Task: estimate the r2SCAN result for monoclinic Hf2TiPd4P4 in Pm.
Answer: P 3p PDOS per atom integrated over occupied states 3.8 and band center ε_3p − E_F of occupied P states -4.43 eV

Q: What does r2SCAN give for tetragonal Y4Mg3Au in P4/mmm?
A: The Y 4d PDOS per atom integrated over occupied states is 2.4, the band center ε_4d − E_F of occupied Y states is -1.33 eV, the Au 5d PDOS per atom integrated over occupied states is 9.6 and the band center ε_5d − E_F of occupied Au states is -5.03 eV.